{"compound": "heazlewoodite-type Ni3Se2", "method": "DFT (PBEsol)", "average DOS within approximately ±0.2 eV of the Fermi level [states/eV per atom]": 0.407}
{"compound": "TaWN2", "space_group": "P3m1", "system": "-1.6% biaxial strain in the (0001) plane", "method": "r2SCAN+rVV10", "average DOS within approximately ±0.2 eV of the Fermi level [states/eV per atom]": 0.588}
{"compound": "HfPtSe2Te2", "space_group": "P2/m, monoclinic", "system": "1.5 GPa", "method": "DFT (PBE)", "remark": "doubtful", "average DOS within approximately ±0.2 eV of the Fermi level [states/eV per atom]": 0.262}
{"compound": "FeNi2O3", "space_group": "P-3m1, trigonal", "method": "PBE+U", "remark": "not the ground state", "average DOS within approximately ±0.2 eV of the Fermi level [states/eV per atom]": 0.196, "electron spin polarization in an energy window around EF [%]": -99.23, "maximum local spin moment [μ_B]": 3.669}
{"compound": "Ge3C", "space_group": "P6_3mc, hexagonal", "method": "DFT (PBE)", "average DOS within approximately ±0.2 eV of the Fermi level [states/eV per atom]": 0.173}
{"compound": "CuPb3Se2Te2", "space_group": "Pm, monoclinic", "method": "r2SCAN meta-GGA", "average DOS within approximately ±0.2 eV of the Fermi level [states/eV per atom]": 0.512}
{"compound": "CaAgNiP2", "space_group": "I-4m2, tetragonal", "method": "DFT (PBEsol)", "average DOS within approximately ±0.2 eV of the Fermi level [states/eV per atom]": 0.260}
{"compound": "TaNbMo2", "space_group": "C2/m, monoclinic", "method": "revTPSS", "average DOS within approximately ±0.2 eV of the Fermi level [states/eV per atom]": 0.652, "mean carrier speed at the Fermi energy [10⁵ m/s]": 6.646}
{"compound": "VNI", "system": "2D form, using the TaNI cell parameters", "method": "DFT (PBEsol)", "average DOS within approximately ±0.2 eV of the Fermi level [states/eV per atom]": 0.937}
{"compound": "Ti4CN3", "space_group": "Cmmm, orthorhombic", "system": "+1% biaxial strain parallel to (100)", "method": "TPSS", "average DOS within approximately ±0.2 eV of the Fermi level [states/eV per atom]": 0.377}
{"compound": "L10 NiPt", "space_group": "P4/mmm, tetragonal", "method": "DFT-LDA", "average DOS within approximately ±0.2 eV of the Fermi level [states/eV per atom]": 1.382, "mean carrier speed at the Fermi energy [10⁵ m/s]": 3.798}
{"compound": "Sr2RuSnO6", "space_group": "P4/mmm, tetragonal", "system": "5 GPa", "method": "r2SCAN+rVV10", "average DOS within approximately ±0.2 eV of the Fermi level [states/eV per atom]": 0.186, "electron spin polarization in an energy window around EF [%]": -96.69, "maximum local spin moment [μ_B]": 1.438}
{"compound": "RhIrO4", "space_group": "Cmmm, orthorhombic", "method": "DFT-LDA", "average DOS within approximately ±0.2 eV of the Fermi level [states/eV per atom]": 0.505}
{"compound": "Ba2ZrVS6", "space_group": "P-3m1, trigonal", "method": "optB86b-vdW", "average DOS within approximately ±0.2 eV of the Fermi level [states/eV per atom]": 0.360, "electron spin polarization in an energy window around EF [%]": 53.54, "maximum local spin moment [μ_B]": 0.426}
{"compound": "InAlAs2", "space_group": "P4/mmm", "method": "r2SCAN+rVV10", "average DOS within approximately ±0.2 eV of the Fermi level [states/eV per atom]": 0.487, "mean carrier speed at the Fermi energy [10⁵ m/s]": 6.446}
{"compound": "Pb2TiTaO6", "space_group": "P4/mmm, tetragonal", "system": "-0.5% strain applied along the [100] axis", "method": "DFT-LDA", "average DOS within approximately ±0.2 eV of the Fermi level [states/eV per atom]": 0.293}
{"compound": "Ge2InSbTe5", "space_group": "P3m1", "system": "+0.8% uniaxial strain along [1-100]", "method": "r2SCAN meta-GGA", "average DOS within approximately ±0.2 eV of the Fermi level [states/eV per atom]": 0.270}
{"compound": "Cu5NiSn2", "space_group": "Pmm2", "system": "+1.2% uniaxial strain along [001]", "method": "r2SCAN meta-GGA", "average DOS within approximately ±0.2 eV of the Fermi level [states/eV per atom]": 0.326, "longitudinal stress in uniaxial tension (+) or compression (−) [GPa]": 1.112}
{"compound": "TaNbC2", "space_group": "P-6m2, hexagonal", "system": "+0.8% biaxial strain parallel to (0001)", "method": "revPBE", "average DOS within approximately ±0.2 eV of the Fermi level [states/eV per atom]": 0.442, "mean carrier speed at the Fermi energy [10⁵ m/s]": 6.114, "elastic strain energy [meV/atom]": 2.693, "average in-plane normal stress (+ tensile, − compressive) [GPa]": 4.085}
{"compound": "CoPtCu2", "space_group": "Pmmm, orthorhombic", "method": "MS2", "average DOS within approximately ±0.2 eV of the Fermi level [states/eV per atom]": 0.400, "mean carrier speed at the Fermi energy [10⁵ m/s]": 5.390, "electron spin polarization in an energy window around EF [%]": -32.42, "maximum local spin moment [μ_B]": 1.984}
{"compound": "SrAl2Si2", "space_group": "P-3m1", "system": "at 6 GPa", "method": "DFT (PBE)", "average DOS within approximately ±0.2 eV of the Fermi level [states/eV per atom]": 0.142}
{"compound": "In2Ag3Bi2", "space_group": "C2/m, monoclinic", "system": "using the In2Ag3Sn2 cell parameters", "method": "DFT-LDA", "average DOS within approximately ±0.2 eV of the Fermi level [states/eV per atom]": 0.324}
{"compound": "AgScTe2", "space_group": "P4/mmm, tetragonal", "system": "1 GPa", "method": "DFT (PBE)", "average DOS within approximately ±0.2 eV of the Fermi level [states/eV per atom]": 0.419, "ΔH relative to P-4m2 [meV/atom]": -34.83}
{"compound": "AgLiO", "space_group": "P4/mmm, tetragonal", "system": "2.5 GPa", "method": "DFT (PBE)", "average DOS within approximately ±0.2 eV of the Fermi level [states/eV per atom]": 0.110}